crystal	space group	system	method	cubic anharmonic force as a percentage of the harmonic force at classical thermal displacements	four-phonon percentage of the total scattering rate of heat-carrying phonons	percentage contribution of tunneling to thermal conductivity
CeSF	P4/nmm	at 300 K	r²SCAN	15	5	4